## β-Si3N4(0001) with 6.0 NH2 and 6.0 NH per nm², band of the antisymmetric N-H stretch of hydrogen-bonded NH2 bonded to Hf and Si (one mode per cell) at the reacting site before the step N-HfCl3* + NH3 → N-HfCl2(NH2)* + HCl (earlier: HfCl4 binds at N-H and loses Cl as HCl), 1.5 nm² cell
PBEsol results
remark: not checked against measurements
infrared intensity (per cell, field normal to the surface): 43 km/mol

## Sc3MgRu2 in P4/mmm, No. 123, (100) surface orientation, [010] transport direction, no grain boundaries, purely diffuse surface scattering
r2SCAN + a Boltzmann size-effect model results
remark: not checked against measurements; its bulk resistivity comes from a calculation that missed its lab check
square-wire resistivity at 295 K (5 nm wide): 28.2 μΩ cm
square-wire resistivity at 295 K (10 nm wide): 20.5 μΩ cm
square-wire resistivity at 295 K (20 nm wide): 16.5 μΩ cm

## bare Cu(111), tetrakis(dimethylamido)hafnium adsorbed on a full inhibitor layer of CF3COOH (bound by CF3COOH → C2O2F3* + ½ H2; 6.1 per nm²), 1.48 nm² cell
r2SCAN+rVV10 results
remark: not checked against measurements; the adsorbed precursor is ionized, so this holds only at about one per cell
molecular adsorption energy (negative if bound): -1.01 eV

## surface reaction Rh(cyclo[C(CHCH3)CHCHCHCH])(chd)(ads) → Rh(chd)(ads) + cyclo[C(CHCH3)CHCHCHCH](ads) on Rh(111), chd: 1,3-cyclohexadiene
r2SCAN+rVV10//rev-vdW-DF2 results
remark: this method puts whole depositions too far uphill; the slab's lower magnetic state isn't used
reaction energy (each species adsorbed separately): -0.34 eV